Computed values

[LAK on r2SCAN geometries] a-InGaZnO₄, Ga atom (bonded to 4 O; 3.34 Å from the defect) at an O vacancy holding two H (charge 0; as two H on metals; the missing O was bonded to 1 Ga and 2 Zn; nearest metals Zn at 1.5 Å, Zn at 2.7 Å, Zn at 2.8 Å, Zn at 3.5 Å and Ga at 3.5 Å) (remark: such values missed their lab check; a learned potential made the glass; the structure isn't a minimum in HSE06; includes a lasting rearrangement of the glass): nuclear quadrupole coupling constant C_Q of ⁷¹Ga = 6.2 MHz